DFT results

Task: estimate the r²SCAN+D3(BJ) result for AuPO2 (Pm, monoclinic) (remark: doubtful: the gap is so narrow that the bands may be inverted).
Answer: effective mass of electrons 0.80 m_0

Task: estimate the PBEsol result for Li2HgSiSe3Te (Cm).
Answer: effective mass of electrons 0.15 m_0

Task: estimate the HSE06 result for BaZrN2 (P4/nmm, tetragonal) (+1.5% strain applied along the [001] axis).
Answer: effective mass of electrons 0.33 m_0

Q: What does r2SCAN give for Ca3V2O8 (C2/m) (-0.75% uniaxial strain along [010])?
A: The effective mass of electrons is 2.10 m_0.

Q: What does LMBJ give for ScHf2NbO8 (I-4m2)?
A: The effective mass of electrons is 1.48 m_0.

Task: estimate the HLE16 result for PbNi2Br6 (P-31m, trigonal) (remark: doubtful).
Answer: effective mass of electrons 2.64 m_0

Task: estimate the PBEsol result for Li4ZnP2 (R-3m, rhombohedral).
Answer: effective mass of electrons 0.56 m_0

Task: estimate the r²SCAN+D3(BJ) result for C28H18P6 (P-1, triclinic) (remark: doubtful).
Answer: effective mass of electrons 0.56 m_0

Task: estimate the PBEsol result for elpasolite Cs2KGaF6 (+3% strain applied along the [001] axis).
Answer: effective mass of electrons 0.48 m_0

Task: estimate the r²SCAN+D3(BJ) result for V2O5 (P-1).
Answer: effective mass of electrons 2.19 m_0

Task: estimate the PBEsol result for In2SnCl4 (C2/m, monoclinic) (remark: doubtful).
Answer: effective mass of electrons 0.68 m_0

Q: What does rVV10 give for C4O2Se4 (P2_1/c, monoclinic) (remark: doubtful)?
A: The effective mass of electrons is 2.58 m_0.

Task: estimate the GLLB-SC result for C10H14O4Pt (P-1, triclinic) (pressure: 1.5 GPa) (remark: doubtful).
Answer: effective mass of electrons 3.27 m_0

Task: estimate the rev-vdW-DF2 result for AuTlBr4 (C2/m, monoclinic).
Answer: effective mass of electrons 0.64 m_0

Task: estimate the r2SCAN result for KMgBiI6 (P312, trigonal) (+0.5% equibiaxial strain in (0001)).
Answer: effective mass of electrons 1.06 m_0

Task: estimate the optB88-vdW result for C10H6O6 (C2/c, monoclinic).
Answer: effective mass of electrons 3.53 m_0

Q: What does SCAN give for RbGaBr6 (P1) (remark: doubtful)?
A: The effective mass of electrons is 2.20 m_0.

Q: What does AM05 give for Rb2PtC6N6 (P-31m, trigonal) (lattice parameters set to K2PtC6N6 values)?
A: The effective mass of electrons is 3.74 m_0.

Task: estimate the LDA result for cubic WO3 (pressure: 10 GPa) (remark: doubtful).
Answer: effective mass of electrons 0.23 m_0
As measured, WO3 (P21/c) at ambient pressure has an electron mass of 0.9 m_e (298 K, approximate value).

Q: What does SG4 give for Ag2In2S3Te (C2, monoclinic) (remark: doubtful: the gap is so narrow that the bands may be inverted)?
A: The effective mass of electrons is 0.06 m_0.

Q: What does TASK give for SiO2 (P21/c) (-0.75% biaxial strain in the (100) plane)?
A: The effective mass of electrons is 0.59 m_0.
Experimentally, SiO2 (amorphous) has an electron mass of 0.5 m_e (film, tunnelling effective mass, thermally grown thin oxide, Fowler-Nordheim tunnelling).

Q: What does r2SCAN give for GeSiO4 (P-421m) (-0.8% biaxial strain in the (001) plane)?
A: The effective mass of electrons is 0.38 m_0.

Task: estimate the r2SCAN result for FrNa2Ag3Sb2 (R-3m, rhombohedral) (remark: doubtful: it relaxed to a cell whose proportions differ from the given one's by over 8%).
Answer: effective mass of electrons 0.17 m_0

Task: estimate the PBEsol result for Tl2PdF3I (Amm2, orthorhombic).
Answer: effective mass of electrons 0.66 m_0

Task: estimate the PBEsol result for La2AlGaO6 (R-3, rhombohedral).
Answer: effective mass of electrons 1.40 m_0

Task: estimate the HSE06 result for zinc-blende SiGe (+2% strain applied along the [001] axis).
Answer: effective mass of electrons 0.26 m_0

Q: What does SCAN give for SrBi2TiO6 (R3, rhombohedral) (remark: doubtful)?
A: The effective mass of electrons is 1.69 m_0.

Q: What does r²SCAN+D3(BJ) give for CCl3F (Pnma, orthorhombic) (pressure: 6 GPa) (remark: doubtful)?
A: The effective mass of electrons is 2.92 m_0.

Q: What does r2SCAN give for In2Sc3BN6 (Pm, monoclinic) (remark: doubtful)?
A: The effective mass of electrons is 0.53 m_0.

Task: estimate the LDA result for CsAlSe2 (C2/c, monoclinic).
Answer: effective mass of electrons 0.26 m_0

Task: estimate the rev-vdW-DF2 result for InGa5Te3Se3 (Cm, monoclinic) (+0.5% equibiaxial strain in (001)).
Answer: effective mass of electrons 0.14 m_0

Task: estimate the PBEsol+D3(BJ) result for CO2 (P4_2/mnm, tetragonal) (pressure: 2 GPa).
Answer: effective mass of electrons 0.88 m_0